Calculated properties

AgCu2SbSe4 in I-42m; r2SCAN; rms atomic displacement of silver per Cartesian direction at 298 K 0.174 Å; rms atomic displacement of copper per Cartesian direction at 298 K 0.155 Å; rms atomic displacement of antimony per Cartesian direction at 298 K 0.108 Å; rms atomic displacement of selenium per Cartesian direction at 298 K 0.125 Å
Na3Sr3GaAs4 in P6_3mc; r2SCAN+rVV10; formation energy from the elements -1.01 eV atom⁻¹
Y3Rh9Sn3Si2 in P-62m; HSE06 + SOC; intrinsic carrier concentration at room temperature 4e+21 cm^-3; intrinsic carrier concentration at 600 K 4e+21 cm^-3; intrinsic carrier concentration at 900 K 4.1e+21 cm^-3
YInSe2 in R3m; r2SCAN+rVV10; specific isochoric heat capacity c_v at T = 298 K 0.268 J/g·K